cubic C (Fd-3m, cubic), point defect B_i, charge -1
functional: DFT (r2SCAN)
on-site force constant of B along the softest direction: 35.3 eV/Å²
intermediate principal on-site spring constant k_mid of boron: 37.2 eV/Å²
on-site force constant of B along the stiffest direction: 40.5 eV/Å²

gas-phase reaction Ru(dmamp)2 → Ru(dmamp) + dmamp, dmamp: 1-dimethylamino-2-methyl-2-propoxo
functional: ωB97M-V//PBE0-D3(BJ)
remark: not checked against measurements; a ground state's spin is unsure
bond dissociation enthalpy at 298 K: 507.2 kJ mol⁻¹
Gibbs free energy of reaction at 298 K and 1 bar: 438 kJ mol⁻¹
Gibbs free energy of reaction at 500 K and 1 bar: 389 kJ mol⁻¹
Gibbs free energy of reaction at 700 K and 1 bar: 341 kJ mol⁻¹

(0001)-oriented β-Si3N4 covered by NH2 and NH species at respective areal densities of 6.0 and 6.0 per nm², etch step (*N)2(*NH)Si(CH3) + H2O(g) → (*N)2Si(CH3)(OH)···*NH2 (H2O adding across the Si-N back bond (to *NH)), 1.50 nm² cell
functional: HSE06-D3(BJ)//r2SCAN+rVV10
remark: not checked against measurements
energy of adsorption before reaction (negative = favourable): -0.49 eV
relative energy of the product (separated reactants = 0): 1.19 eV

a-Ta2O5 slab with 4.7 surface OH per nm², reaction O-H* + Ru(PhEt)(Et-chd) → O-Ru(PhEt)(Et-chd·H)* (Ru(PhEt)(Et-chd) = (1-ethyl-1,4-cyclohexadiene)(ethylbenzene)ruthenium), 1.27 nm² cell, gas at 10 Pa
functional: transition-state theory on r2SCAN+rVV10
remark: this method missed its lab check on sticking probabilities; a lower path may exist; a structure isn't fully relaxed; one patch of a glass that a learned potential made; the path runs on past a lower product; the product can fall back, so it assumes a further step that takes 1 s; the slab has a lower form; with estimated vibrations
log10 of the site-normalised net rate (s⁻¹) at 150 °C, parallel reactions not considered: -6.6
log10 of the site-normalised net rate (s⁻¹) at 250 °C, parallel reactions not considered: -7.0
log10 of the site-normalised net rate (s⁻¹) at 350 °C, parallel reactions not considered: -8.4
log10 of the site-normalised net rate (s⁻¹) at 450 °C, parallel reactions not considered: -9.4

bare Ge(100)-p(2×2) buckled-dimer surface, etch step (*Ge)2(*GeBr)GeBr → (*Ge)2GeBr2 + *Ge (Br moving from its neighbour; once the site has reacted with 1 Br2), 1.28 nm² cell
functional: rev-vdW-DF2//r2SCAN+rVV10
remark: r2SCAN+rVV10 missed its lab check on barriers; other bonds change too; the product isn't quite the equation's; the saddle covers only part of the step; the saddle may be that of another motion
reverse barrier: 0.43 eV

amorphous InGaZnO4 surface with OH at an areal density of 6.9 nm⁻², N atom (bonded to 2 C and Sn, and to Ga of the surface; one of 2 alike) of intact adsorbed Sn(NMe2)4, coverage 0.86 per nm²
functional: HSE06 ΔSCF on r2SCAN+rVV10 geometries
remark: its lab check passed, but had no case like this; one small patch, and a learned potential made the glass; the surface is metastable, as it has a lower form; at best metastable, as a reacted form is lower
N 1s BE (vs. E_vac of the adsorbate-free surface, one-point calibration to experiment): 403.94 eV

gaseous Ir(C5Me5)(C2H4)2, name: bis(ethylene)(pentamethylcyclopentadienyl)iridium
functional: binary-encounter-Bethe (BEB) theory on Hartree-Fock orbitals with an ωB97M-V threshold
remark: not checked against measurements; Hartree-Fock's electronic state may differ from DFT's
total electron-impact ionization cross section at 50 eV: 38.1 Å²
total electron-impact ionization cross section at 70 eV: 40.3 Å²
total electron-impact ionization cross section at 100 eV: 39.2 Å²
total electron-impact ionization cross section at 200 eV: 31.1 Å²
total electron-impact ionization cross section at 500 eV: 18.2 Å²
total electron-impact ionization cross section at 1000 eV: 11.0 Å²

gaseous IrO2Cl2, name: dichlorodioxoiridium
functional: ωB97M-V//ωB97X-D3(BJ)
remark: not checked against measurements
vertical EA: 3.07 eV

w-AlN, point defect Au_Al, charge +1, 3 unpaired electrons, no free-carrier scattering, averaged over directions
functional: r2SCAN + T-matrix and Boltzmann transport
remark: this method missed its lab check on dopants that give free carriers; the defect's scattering is probably a little low; leaves out scattering by the defect's spin or reorientation
threshold defect concentration (10% decrease in lattice thermal conductivity κ_lat, 300 K): 1.9e+18 cm^-3
threshold defect concentration (50% decrease in lattice thermal conductivity κ_lat, 300 K): 4.2e+19 cm^-3

W(110) (clean surface), reaction Hf(MeCp)2Me(OMe) → Hf(MeCp)2(OMe)* + Me* (Hf(MeCp)2Me(OMe) = methoxo(methyl)bis(methylcyclopentadienyl)hafnium) at a full inhibitor layer of ethanol (bound by EtOH → C2H5O* + ½ H2; 6.7 per nm²), less one molecule per cell,, 1.48 nm² cell, gas at 10 Pa
functional: transition-state theory on optB88-vdW//r2SCAN+rVV10
remark: not checked against measurements; a product has no bond to the surface, and might desorb; an unconfirmed saddle; the reference layer relaxed to a lower form; with estimated vibrations
log10 of the site-normalised net rate (s⁻¹) at 150 °C, parallel reactions not considered: -20.5
log10 of the site-normalised net rate (s⁻¹) at 250 °C, parallel reactions not considered: -18.2
log10 of the site-normalised net rate (s⁻¹) at 350 °C, parallel reactions not considered: -18.0

the (30-32) twin boundary in WC-type TaN
functional: DFT (r2SCAN)
remark: a lower structure may exist
r_max of interstitial sites (site centre to nearest nucleus): 2.16 Å

one Xe atom on free-standing monolayer h-BN with a ten-atom hole (two fused rings) whose 8 rim atoms each carry one H, the relaxed defect's two sides differ, and one is called the upper
functional: transition-state theory on rev-vdW-DF2 on r2SCAN+rVV10 geometries
remark: not checked against measurements; rough, by a factor of ten or more; no tunnelling
log10 of the permeation rate per pore in s⁻¹ from the gas at 1 bar and 25 °C: -2.1
log10 of the permeation rate per pore in s⁻¹ from the gas at 1 bar and 400 °C: 2.5